Simulation summary

1. amorphous indium gallium oxide with an atomic In:Ga ratio of 1:5, Ga atom (bonded to 4 O at 1.80 to 1.87 Å), non-defective cell, melt-quench realization 3: r²SCAN (remark: such values missed their lab check; a learned potential made the glass) ⁷¹Ga quadrupolar coupling constant C_Q -23.0 MHz, electric-field-gradient (EFG) asymmetry η 0.74
2. amorphous In-Ga-Zn oxide (In:Ga:Zn = 1:4:1), Ga atom (bonded to 4 O; 3.28 Å from the defect) at an O vacancy (charge 0; the missing O was bonded to 1 In, 1 Ga and 1 Zn; nearest metals Ga at 1.5 Å, In at 1.8 Å, Zn at 2.5 Å, Ga at 3.3 Å and Ga at 3.5 Å): r²SCAN (remark: such values missed their lab check; a learned potential made the glass) ⁷¹Ga quadrupolar coupling constant C_Q -19.6 MHz, electric-field-gradient (EFG) asymmetry η 0.73
3. amorphous gallium zinc oxide with an atomic Ga:Zn ratio of 5:1, Ga atom (bonded to 4 O at 1.81 to 1.88 Å), non-defective cell, melt-quench realization 3: HSE06 on r2SCAN geometries (remark: such values missed their lab check; a learned potential made the glass) ⁷¹Ga quadrupolar coupling constant C_Q 24.8 MHz
4. amorphous gallium zinc oxide with an atomic Ga:Zn ratio of 2:1, Ga atom (bonded to 4 O and 1 H; to 4 O without the defect; 1.75 Å from the defect) at an O vacancy with one H 3.6 Å away (charge -1; as H on metal; the missing O was bonded to 2 Ga and 1 Zn; the metals nearest to the vacant site are Ga at 1.5 Å, Ga at 1.6 Å, Zn at 2.1 Å, Ga at 3.2 Å and Ga at 3.2 Å): r²SCAN (remark: such values missed their lab check; a learned potential made the glass; metals trap two of the electrons; includes a lasting rearrangement of the glass) ⁷¹Ga quadrupolar coupling constant C_Q -18.7 MHz, electric-field-gradient (EFG) asymmetry η 0.26
5. amorphous indium gallium oxide with an atomic In:Ga ratio of 2:1, Ga atom (bonded to 4 O; to 5 O without the defect; 2.30 Å from the defect) at an O vacancy holding one H (charge +1; as H on metal; the missing O was bonded to 2 In and 2 Ga; nearest metals Ga at 1.8 Å, In at 2.2 Å, Ga at 2.3 Å, In at 2.4 Å and Ga at 3.4 Å): r²SCAN (remark: such values missed their lab check; a learned potential made the glass; the structure isn't a minimum in HSE06) ⁷¹Ga quadrupolar coupling constant C_Q 37.0 MHz, electric-field-gradient (EFG) asymmetry η 0.19
6. amorphous gallium zinc oxide with an atomic Ga:Zn ratio of 1:1, Ga atom (bonded to 4 O; 3.05 Å from the defect) at an O vacancy (charge +2; the missing O was bonded to 4 Zn; nearest metals Zn at 1.8 Å, Zn at 2.1 Å, Zn at 2.4 Å, Zn at 2.5 Å and Ga at 3.0 Å): HSE06 on r2SCAN geometries (remark: such values missed their lab check; a learned potential made the glass) ⁷¹Ga quadrupolar coupling constant C_Q -11.3 MHz
7. glassy Ga2O3, Ga atom (bonded to 4 O; 3.28 Å from the defect) at interstitial H (charge -1; as H on metal; nearest metals Ga at 1.6 Å, Ga at 1.8 Å, Ga at 2.8 Å, Ga at 2.9 Å and Ga at 3.0 Å): HSE06 on r2SCAN geometries (remark: such values missed their lab check; a learned potential made the glass; usually not the lowest form at this charge) ⁷¹Ga quadrupolar coupling constant C_Q -14.9 MHz